Computed values

(21$\bar{3}$0)-oriented AsHf$_{9}$Re$_{4}$ surface (P6$_{3}$/mmc) by r2SCAN → work function 3.36 eV
(151)-oriented Hf$_{2}$Zn$_{3}$ surface (Cmcm) by r2SCAN → work function 3.98 eV